DFT results

Calculations on gaseous MnCp(CO)(N2)⁺ (sextet, cation of: carbonyl(cyclopentadienyl)(dinitrogen)manganese) with r2SCAN-D4//ωB97X-D3(BJ) (remark: a ground state's spin is unsure) yield an electronic energy of the S = 3/2 state relative to the S = 5/2 state of -0.27 eV.